Calculated properties

Al19 Cu6 Se32 in Cm / r2SCAN / E_f: -0.88 eV atom⁻¹
MgCu4In in F-43m / r2SCAN / crystallographic density Dx: 7.66 g/cc / energy relative to the most stable decomposition products: -22 meV/atom / cohesive energy: 3.40 eV atom⁻¹ / electronic DOS g(EF): 0.43 per eV per atom
(110)-oriented Mg1 Rh1 Sn2 surface in C2/m / r2SCAN / workfunction: 4.06 eV
AlGe3V8O16 in P-4m2 / r2SCAN / modulus of rigidity: 83 GPa / elastic modulus (E): 218 GPa
HfSi23O48 in C2/m / r²SCAN0 / crystallographic density Dx: 4.70 g/cc / energy relative to the most stable decomposition products: 176 meV/atom
CdZn2O3 in R3m / HSE06 / theoretical direct band gap: 1.50 eV / theoretical energy gap including spin-orbit interaction: 1.44 eV
Cu2 Hf1 Te4 Zn1 in I-4 / r2SCAN / crystallographic density Dx: 6.41 g/cc / energy relative to the most stable decomposition products: 154 meV/atom / cohesive energy: 3.50 eV atom⁻¹
GeS2 in P42/nmc / r²SCAN+rVV10 / magnetic moment per atom: 0.00 Bohr magnetons per atom